First-principles data

1. Ge$_7$C (Amm2): MACE-MPA-0 (machine-learned potential) bulk modulus 71 GPa
2. L12 TiZn3 (Pm-3m): DFT-PBE bulk modulus 99 GPa
3. TiCu (R-3m): EAM (force field) (remark: doubtful: it relaxed to a cell whose proportions differ from the given one's by over 8%) bulk modulus 90 GPa
4. ScInN2 (C2/m): SevenNet-0 (machine-learned potential) bulk modulus 172 GPa